Calculated properties

According to DFT-r2SCAN, Zn-site Ir (Ir(Zn)) in zinc-blende ZnS (remark: this charge state isn't settled) has a nearest-neighbor Ir-S distance (charge state +1) of 2.30 Å and a magnitude of the Ir displacement from its lattice site for defect charge +1 of 0.03 Å.